Calculated properties

crystal & space group & case & theory & volume [Å³/atom] \\
\hline
Sr2ZrSnO6 & I4/m & -1% biaxial strain in the (110) plane & PET-OMat-S (machine-learned potential) & 14 \\
tetragonal Sr4As2O & I4/mmm & - & SevenNet-0 (machine-learned potential) & 28 \\